Calculated properties

DFT (PBEsol) run on monoclinic MgZnO2 in Cm, (010) surface, 4.9 Å thick finished: surface energy = 1.28 J/m2
SevenNet-l3i5 (machine-learned potential) run on FePdSi4 in R-3m, (11-20) surface, 5.6 Å film finished: surface energy = 1.43 J/m2
DFT (PBE) run on cubic Ru in Fm-3m, (001) surface, 9.4 Å thick (remark: doubtful: it includes the strain energy of another functional's geometry) finished: surface energy = 3.05 J/m2
r2SCAN meta-GGA run on tetragonal PbSn4Se5 in I4/mmm, (100) surface, 8.5 Å thick finished: surface energy = 0.19 J/m2
r2SCAN meta-GGA run on monoclinic Sn3Ge3SeS2Te3 in Cm, (010) surface, 18.6 Å thick finished: surface energy = 0.28 J/m2
DFT (PBE) run on HfWTe8 in P422, (100) surface, 6.5 Å film (remark: doubtful: it includes the strain energy of another functional's geometry) finished: surface energy = 0.10 J/m2
PET-OMat-S (machine-learned potential) run on B1 InN, (001) surface, 18.6 Å thick finished: surface energy = 0.66 J/m2
MACE-MPA-0 (machine-learned potential) run on tetragonal HfNbC2 in P4/mmm, (110) surface, 6.9 Å thick finished: surface energy = 1.86 J/m2
DFT (PBE) run on cubic NiAs2 in Fm-3m, (110) surface, 8.3 Å thick finished: surface energy = 0.55 J/m2
DFT (PBE) run on fluorite-type Al2Cu, (110) surface, 8.2 Å thick finished: surface energy = 1.28 J/m2
DFT-LDA run on Ni3Sn4 in C2/m, (001) surface, 5.0 Å film (remark: doubtful: it includes the strain energy of another functional's geometry) finished: surface energy = 1.28 J/m2
DFT-LDA run on monoclinic NaOH in P21/m, (010) surface, 10.1 Å film (remark: doubtful: it includes the strain energy of another functional's geometry) finished: surface energy = 0.48 J/m2
MACE-MPA-0 (machine-learned potential) run on rhombohedral CoCuSi4 in R-3m, (11-20) surface, 5.8 Å thick finished: surface energy = 1.01 J/m2
SevenNet-0 (machine-learned potential) run on tetragonal Tl2CdSnTe4 in I-42m, (100) surface, 13.0 Å thick finished: surface energy = 0.06 J/m2
PET-OMAD-S (machine-learned potential) run on In4NAs3 in R3m, (11-20) surface, 4.1 Å film finished: surface energy = 0.34 J/m2
DFT (PBE) run on rhombohedral BaSrF4 in R-3m, (11-20) surface, 4.3 Å thick finished: surface energy = 0.38 J/m2